Calculated properties

Ca2InGe in Amm2; r2SCAN; absorptive part of the interband relative permittivity at 0.5 eV 1.7; absorptive part of the interband relative permittivity at 0.75 eV 3.9; absorptive part of the interband relative permittivity at 1 eV 8.8; absorptive part of the interband relative permittivity at 1.25 eV 8.1; absorptive part of the interband relative permittivity at 1.5 eV 14; absorptive part of the interband relative permittivity at 2 eV 22
Ti3CuC in Cmcm; r2SCAN; bulk modulus B 160 GPa